Simulation summary

SiH3(NSi2H6) adsorbed on methylated amorphous SiO2 (a model of SiOCH), with 2.8 Si-CH3 and 1.4 OH per nm² (1.45 nm² cell) was studied in transition-state theory on HSE06-D3(BJ)//r2SCAN+rVV10 (remark: not checked against measurements; one patch of a glass that a learned potential made; the slab may have a lower form), where its Arrhenius activation energy of molecular desorption (250 °C) equals 0.62 eV, its log10 of the rate constant of molecular desorption in s⁻¹ (150 °C) equals 9.3, its log10 of the rate constant of molecular desorption in s⁻¹ (250 °C) equals 10.7, its log10 of the rate constant of molecular desorption in s⁻¹ (350 °C) equals 11.7 and its log10 of the rate constant of molecular desorption in s⁻¹ (450 °C) equals 12.3.
Trichloro(cyclopentadienyl)hafnium adsorbed on a full inhibitor layer of aniline (bound by aniline → C6H6N* + ½ H2; 2.0 per nm²) on clean tungsten (110) surface (lateral cell area: 1.48 nm²) was studied in transition-state theory on r2SCAN+rVV10 (remark: not checked against measurements; the adsorbed precursor has a lower state, perhaps behind a barrier; with estimated vibrations), where its Arrhenius activation energy of molecular desorption (250 °C) equals 1.01 eV, its log10 of the prefactor of molecular desorption in s⁻¹ (250 °C) equals 18.7, its log10 of the rate constant of molecular desorption in s⁻¹ (150 °C) equals 6.7, its log10 of the rate constant of molecular desorption in s⁻¹ (250 °C) equals 9.0 and its log10 of the rate constant of molecular desorption in s⁻¹ (350 °C) equals 10.5.
MoO2Cl2 adsorbed on a full inhibitor layer of ethanethiol (bound by EtSH + OH* → C2H5S* + H2O; 4.5 per nm²) on amorphous Al2O3 with 7.2 OH per nm² (1.11 nm² cell) was studied in transition-state theory on r2SCAN+rVV10 (remark: not checked against measurements; one patch of a glass that a learned potential made; the slab has a lower form; with estimated vibrations), where its Arrhenius activation energy of molecular desorption (400 °C) equals 0.91 eV, its log10 of the prefactor of molecular desorption in s⁻¹ (400 °C) equals 18.8, its log10 of the rate constant of molecular desorption in s⁻¹ (250 °C) equals 10.0, its log10 of the rate constant of molecular desorption in s⁻¹ (400 °C) equals 12.0 and its log10 of the rate constant of molecular desorption in s⁻¹ (550 °C) equals 13.2.
MoCl5 adsorbed on a full inhibitor layer of 1,2-ethanedithiol (bound by ethanedithiol + NH2* → C2H5S2* + NH3; 3.4 per nm²), less one molecule per cell, on amorphous Si₃N₄ with 4.3×10¹⁴ cm⁻² NH₂ and 4.3×10¹⁴ cm⁻² NH (lateral cell area: 1.16 nm²) was studied in transition-state theory on rev-vdW-DF2//r2SCAN+rVV10 (remark: not checked against measurements; one patch of a glass that a learned potential made; the reference layer relaxed to a lower form; the slab has a lower form; with estimated vibrations), where its Arrhenius activation energy of molecular desorption (400 °C) equals 1.15 eV, its log10 of the rate constant of molecular desorption in s⁻¹ (250 °C) equals 6.5, its log10 of the rate constant of molecular desorption in s⁻¹ (400 °C) equals 9.0 and its log10 of the rate constant of molecular desorption in s⁻¹ (550 °C) equals 10.6.
Within transition-state theory on r2SCAN+rVV10, bis(cyclopentadienyl)ruthenium adsorbed on a full inhibitor layer of aniline (bound by aniline → C6H6N* + ½ H2; 1.9 per nm²) on clean ruthenium (0001) surface (lateral cell area: 1.57 nm²) (remark: not checked against measurements; with estimated vibrations) is found to have a Arrhenius activation energy of molecular desorption (250 °C) of 0.82 eV, a log10 of the prefactor of molecular desorption in s⁻¹ (250 °C) of 16.3, a log10 of the rate constant of molecular desorption in s⁻¹ (150 °C) of 6.5, a log10 of the rate constant of molecular desorption in s⁻¹ (250 °C) of 8.4 and a log10 of the rate constant of molecular desorption in s⁻¹ (350 °C) of 9.6.